Computed values

Formula & Symmetry & Case & Method & Result \\
\hline
BaRhSbO6 & P312 & - & PBEsol+DMFT & largest local d moment surviving at long times in the paramagnet 1.323 Bohr magnetons; largest instantaneous d-shell moment m_inst 1.837 Bohr magnetons \\
cobalt aluminum silicide (CoAlSi) & P2_1/m & - & PBEsol+DMFT & largest local d moment surviving at long times in the paramagnet 0.088 Bohr magnetons; largest instantaneous d-shell moment m_inst 1.295 Bohr magnetons; mass enhancement factor 1.166 \\
intermetallic Mn2CoSn & F-43m & biaxially strained by +2% in the (111) plane & PBEsol+DMFT & largest local d moment surviving at long times in the paramagnet 3.623 Bohr magnetons; largest instantaneous d-shell moment m_inst 3.759 Bohr magnetons \\
lithium niobium osmium silicide (LiNbOsSi) & F-43m & - & PBEsol+DMFT & largest local d moment surviving at long times in the paramagnet 0.000 Bohr magnetons; largest instantaneous d-shell moment m_inst 1.676 Bohr magnetons \\
Zr2RuIn & P4/mmm & at 16 GPa & PBEsol+DMFT & largest local d moment surviving at long times in the paramagnet 0.067 Bohr magnetons; largest instantaneous d-shell moment m_inst 1.482 Bohr magnetons; mass enhancement factor 1.027 \\
intermetallic RuIrGa2 & Fm-3m & - & PBEsol+DMFT & largest local d moment surviving at long times in the paramagnet 0.059 Bohr magnetons; largest instantaneous d-shell moment m_inst 1.420 Bohr magnetons; mass enhancement factor 1.084 \\
intermetallic Fe6InPb5 & Imm2 & - & PBEsol+DMFT & largest local d moment surviving at long times in the paramagnet 2.044 Bohr magnetons; largest instantaneous d-shell moment m_inst 2.453 Bohr magnetons \\
zinc molybdenum nitride (ZnMoN2) & P6_3mc & - & PBEsol+DMFT & largest local d moment surviving at long times in the paramagnet 0.082 Bohr magnetons; largest instantaneous d-shell moment m_inst 1.655 Bohr magnetons \\